When C4 Cr1 Mo2 Nb2 V3 (I4mm) is calculated with AM05 (remark: doubtful: it includes the strain energy of another functional's geometry), the mixing enthalpy with respect to P4mm NbMoCr2C2 and P4mm NbMoV2C2 is -12.59 meV atom⁻¹.